Calculated properties

MACE-MPA-0 (machine-learned potential) predicts that Cr3Mn3Zn2C2 [P4mm] has a wavenumber of the lowest-lying optical phonon at the Brillouin zone centre (negative if imaginary) of 95.23 1/cm.
GFN1-xTB (tight binding) gives a 2D form of WSe<sub>2</sub> (+1% equibiaxial in-plane strain) a wavenumber of the lowest-lying optical phonon at the Brillouin zone centre (negative if imaginary) of 178.7 1/cm.
DFT-r2SCAN predicts that Pb<sub>3</sub>ZrTi<sub>2</sub>O<sub>9</sub> [Pmm2] has a wavenumber of the lowest-lying optical phonon at the Brillouin zone centre (negative if imaginary) of 43.02 1/cm, an average high-frequency dielectric constant of 5.838 and a directionally averaged long-wavelength refractive index of 2.416.
DFT-r2SCAN gives B1 ScN (-3% (001) biaxial strain) a wavenumber of the lowest-lying optical phonon at the Brillouin zone centre (negative if imaginary) of 218.2 1/cm.
DFT-r2SCAN predicts that AlNbO<sub>4</sub> [Pbcn] has a wavenumber of the lowest-lying optical phonon at the Brillouin zone centre (negative if imaginary) of 90.72 1/cm, an average high-frequency dielectric constant of 5.021 and a directionally averaged long-wavelength refractive index of 2.241.
SevenNet-l3i5 (machine-learned potential) predicts that LiAu<sub>2</sub> [P-3m1] has a wavenumber of the lowest-lying optical phonon at the Brillouin zone centre (negative if imaginary) of 41.70 1/cm.
DFT-PBE predicts that β-Ge<sub>3</sub>N<sub>4</sub> has a wavenumber of the lowest-lying optical phonon at the Brillouin zone centre (negative if imaginary) of 106.1 1/cm.
PBE+D3(BJ) predicts that CdCl<sub>2</sub> [P-4m2] has a wavenumber of the lowest-lying optical phonon at the Brillouin zone centre (negative if imaginary) of 49.10 1/cm, an average high-frequency dielectric constant of 3.175, a directionally averaged long-wavelength refractive index of 1.782 and a signed birefringence (n<sub>ε</sub> − n<sub>ω</sub>) of -0.071. Measurements on CdCl2 (R-3m) find a refractive index of 1.85 (at 589 nm, middle principal value).
DFT-r2SCAN predicts that Sn<sub>2</sub>CO<sub>6</sub> [C2] has a wavenumber of the lowest-lying optical phonon at the Brillouin zone centre (negative if imaginary) of 80.80 1/cm.
DFT-PBEsol predicts that a 2D form of BiSbS<sub>3</sub> (+0.8% equibiaxial in-plane strain) has a wavenumber of the lowest-lying optical phonon at the Brillouin zone centre (negative if imaginary) of 48.26 1/cm.
PET-OMAD-S (machine-learned potential) predicts that Ag<sub>3</sub>Cu<sub>3</sub>Sn<sub>2</sub> [Pm] has a wavenumber of the lowest-lying optical phonon at the Brillouin zone centre (negative if imaginary) of 58.07 1/cm.
DFT-PBE gives Na2TiMoO6 [P4/mmm] a wavenumber of the lowest-lying optical phonon at the Brillouin zone centre (negative if imaginary) of -204.7 1/cm.
optB88-vdW gives tetragonal TlInSe2 [I4/mcm] a wavenumber of the lowest-lying optical phonon at the Brillouin zone centre (negative if imaginary) of 15.08 1/cm.
MACE-MPA-0 (machine-learned potential) predicts that CuCo [P-6m2] has a wavenumber of the lowest-lying optical phonon at the Brillouin zone centre (negative if imaginary) of 109.6 1/cm.
PBEsol+D3(BJ) gives Cd<sub>2</sub>SSe [P-6m2] (+1.2% (0001) biaxial strain) a wavenumber of the lowest-lying optical phonon at the Brillouin zone centre (negative if imaginary) of 71.54 1/cm.
DFT-PBEsol predicts that Ca<sub>3</sub>Ag<sub>3</sub>P<sub>2</sub>As [P-6] has a wavenumber of the lowest-lying optical phonon at the Brillouin zone centre (negative if imaginary) of 82.65 1/cm.
PET-OMAD-S (machine-learned potential) predicts that WTaCSi [R3m] has a wavenumber of the lowest-lying optical phonon at the Brillouin zone centre (negative if imaginary) of 105.2 1/cm.
DFT (LDA) predicts that ZrSnTe<sub>4</sub> [P-3m1] has a wavenumber of the lowest-lying optical phonon at the Brillouin zone centre (negative if imaginary) of 25.51 1/cm.
MACE-MPA-0 (machine-learned potential) predicts that tetragonal YOCl [P4/nmm] has a wavenumber of the lowest-lying optical phonon at the Brillouin zone centre (negative if imaginary) of 85.15 1/cm.
DFT-PBE gives ScCuOS [Pmm2] a wavenumber of the lowest-lying optical phonon at the Brillouin zone centre (negative if imaginary) of 88.21 1/cm.
MACE-MPA-0 (machine-learned potential) predicts that Pb<sub>2</sub>HfZrO<sub>6</sub> [P4/mmm] (at 12 GPa) has a wavenumber of the lowest-lying optical phonon at the Brillouin zone centre (negative if imaginary) of -117.8 1/cm.
DFT-PBEsol gives Al5P3As2 [I-4m2] (-2.25% biaxial strain in the (110) plane) a wavenumber of the lowest-lying optical phonon at the Brillouin zone centre (negative if imaginary) of 77.17 1/cm.
SevenNet-0 (machine-learned potential) gives LaLu<sub>3</sub>S<sub>4</sub> [Pm-3m] a wavenumber of the lowest-lying optical phonon at the Brillouin zone centre (negative if imaginary) of 60.84 1/cm.
DFT (LDA) gives 2H-SiGe (+3.6% (0001) biaxial strain) a wavenumber of the lowest-lying optical phonon at the Brillouin zone centre (negative if imaginary) of 71.68 1/cm.
SevenNet-0 (machine-learned potential) gives Ga<sub>3</sub>AlSbAs<sub>3</sub> [Pm] a wavenumber of the lowest-lying optical phonon at the Brillouin zone centre (negative if imaginary) of 57.82 1/cm.
GFN1-xTB (tight binding) gives InGa5As6 [P3m1] (-3% uniaxial strain along [0001], other dimensions held) a wavenumber of the lowest-lying optical phonon at the Brillouin zone centre (negative if imaginary) of 13.22 1/cm.
DFT (LDA) predicts that AlGa [P4/mmm] (at 8 GPa) has a wavenumber of the lowest-lying optical phonon at the Brillouin zone centre (negative if imaginary) of 146.7 1/cm.
MACE-MPA-0 (machine-learned potential) predicts that HfPtSi [F-43m] (in the TiPtSi lattice) has a wavenumber of the lowest-lying optical phonon at the Brillouin zone centre (negative if imaginary) of 213.4 1/cm.
PET-OMat-S (machine-learned potential) predicts that ZrSi5N8 [R-3m] has a wavenumber of the lowest-lying optical phonon at the Brillouin zone centre (negative if imaginary) of 102.6 1/cm.
DFT-r2SCAN predicts that HfNiGe [F-43m] (+2% biaxial strain in the (001) plane) has a wavenumber of the lowest-lying optical phonon at the Brillouin zone centre (negative if imaginary) of 181.3 1/cm.
PET-OMat-S (machine-learned potential) gives GeSi<sub>7</sub> [Pm] ([010], [100] shear strain component = +1.5%) a wavenumber of the lowest-lying optical phonon at the Brillouin zone centre (negative if imaginary) of 87.84 1/cm.
DFT-PBEsol gives InAl3O6 [R3] (on the lattice of GaAl3O6) a wavenumber of the lowest-lying optical phonon at the Brillouin zone centre (negative if imaginary) of 186.4 1/cm, an average high-frequency dielectric constant of 3.598, a directionally averaged long-wavelength refractive index of 1.897 and a signed birefringence (n<sub>ε</sub> − n<sub>ω</sub>) of -0.021.